First-principles data

| Compound | Symmetry | Case | Method | Remark | Total magnetic moment per atom [μ_B/atom] |
|---|---|---|---|---|---|
| trigonal Nb₂FeBa₃O₉ | P3̄m1 | - | DFT (PBEsol) | - | 0.27 |
| rhombohedral CrTlF₆ | R3̄ | +1.5% equibiaxial strain in (0001), other strain components zero | DFT (PBEsol) | - | 0.38 |
| Heusler-type trimanganese silicide | - | - | HISS | - | 3.11 |
| tetragonal Sn₅CoU | P4/mmm | - | DFT-LDA | - | 0.28 |
| rhombohedral CoFe₃Si₄ | R3 | biaxial ε∥ = +3.6%, (0001) plane | WC | - | 0.29 |
| tetragonal CoGdGe₃ | I4mm | same cell size and shape as LaCoGe₃ | DFT (PBEsol) | - | 1.37 |
| orthorhombic Ni₇PdPtFe₃ | Pmmm | - | DFT-LDA | - | 1.13 |
| VPt2SSe5 | P3m1 | on the lattice of TaPt2SSe5 | HSE06 hybrid DFT | - | 0.15 |
| FeCo4Pd | P6/mmm | - | HISS | - | 1.82 |
| tetragonal Ni₂USi₂ | P4/nmm | - | r2SCAN meta-GGA | - | 0.43 |
| Sr2MnZnO2SeS | P3m1 | - | Hartree-Fock | - | 0.62 |
| trigonal Co₃Ti₄Nb₂ | P3̄m1 | - | MS-PBEl | - | 0.24 |
| tetragonal CuAuPt₄Co₂ | P4mm | - | LDA (VWN) | - | 0.60 |
| tetragonal CrCa₂O₃Br | P4/nmm | - | MGGAC | not the ground state | 0.43 |
| hexagonal Mn₃GeN₂ | P6₃/mmc | - | DFT (PBEsol) | - | 0.69 |
| triclinic Pd₄Mn | P1̄ | uniaxially strained by +0.5% along [010] | DFT (PBEsol) | - | 0.00 |